Simulation summary

We ran ωB97M(2)//PBE0-D3(BJ) on the gas-phase reaction MoO2Cl2 + H2 → MoO2HCl + HCl (remark: not checked against measurements) and found that its enthalpy of activation, ΔH‡, at T = 298 K for a single step, with separated reactants as the zero of enthalpy is 148.8 kJ mol⁻¹.
When an N dangling bond (backed by three Ga) with added H near the interface of SiO2 on GaN(1-100) (0.9 Å into the GaN from interface 2) is calculated with r2SCAN (remark: one site in one model; a lower structure may be missing; not checked against measurements), the ΔE(passivation) with H2 molecules as the source or sink of atoms, for εF at midgap in GaN (negative values exothermic) is -2.36 eV.
We ran r2SCAN on AsGa (#216) (sheared along [001] on (110), cell otherwise free to relax) and found that its effective elastic constant of the slowest sound wave at shear strain γ = 28% is 4.6 GPa.
When an In atom (bonded to 5 O; 3.69 Å from the defect) at interstitial H (charge +1; as a hydroxyl; nearest metals Zn at 2.3 Å, In at 2.5 Å, Zn at 2.8 Å, In at 2.9 Å and Zn at 3.1 Å) in amorphous InGaZnO4 (cooled at 270 K/ps) is calculated with r2SCAN (remark: such values missed their lab check, which had only other elements; a learned potential made the glass), the ¹¹⁵In quadrupolar coupling constant C_Q is 190 MHz and the quadrupolar asymmetry parameter ηQ is 0.85.
We ran RPBE//rev-vdW-DF2 on AlH2Cl adsorbed on an aluminum-terminated γ-TiAl(110) slab (remark: the same calculation in rev-vdW-DF2 missed its lab check on binding energies; a bond is so stretched that an adsorbate may be little more than its pieces) and found that its harmonic Gibbs free energy of adsorption at 10 Pa and 200 °C is -0.28 eV, its harmonic Gibbs free energy of adsorption at 10 Pa and 300 °C is -0.02 eV and its harmonic Gibbs free energy of adsorption at 10 Pa and 400 °C is 0.23 eV.
We ran PBE0-D3(BJ)//ωB97X-D3(BJ) on the gas-phase dissociative ionization e⁻ + SiCl(OMe) → SiCl⁺ + OCH3 + 2 e⁻ (remark: not checked against measurements) and found that its 0 K thermochemical limit for the reaction is 12.00 eV.
We ran PBEsol on TiO2 (structure type: anatase) (biaxially strained (101) film, ε = -3%, space group C2/m) (remark: not checked against measurements) and found that its strain energy with respect to the stress-free structure is 52.3 meV per formula unit and its ⟨σ∥⟩ (tension positive) is -7.8 GPa.
When the gas-phase ion-pair dissociation e⁻ + TaCl3(OH) → TaCl2(OH)⁺ + Cl⁻ + e⁻ is calculated with B2GP-PLYP-D3(BJ)//ωB97X-D3(BJ) (remark: not checked against measurements), the 0 K thermochemical limit for the reaction is 7.89 eV.